Simulation summary

Formula, Space group, Case, Theory, Remark, Lattice thermal conductivity κ_L at room temperature in the mass-only approximation for defect scattering [W/mK], LTC at room temperature with the defect modelled solely by changes in interatomic force constants [W/mK]
3C-SiC, F-43m, "Li atom occupying a Si lattice site (Li(Si)), neutral defect with 3 unpaired electrons, concentration 1 × 10²⁰ cm⁻³", r2SCAN + T-matrix and Boltzmann transport, this method missed its lab check; leaves out scattering by the defect's spin or reorientation; may not be converged in the phonon mesh; the change in the bonds probably reaches beyond the atoms calculated, 412, 218